At the DFT-r2SCAN level, KSrCl3 (Pnma) shows a formation energy of -2.59 eV/atom. According to DFT-r2SCAN, LuNaO2 (No. 12) has a formation energy of -3.06 eV/atom. According to HSE06+D3, AsBrCdO2 (No. 1) has a formation energy of -1.12 eV/atom. According to r2SCAN+rVV10, CoNbSe2 (No. 14) has a formation energy of -0.63 eV/atom.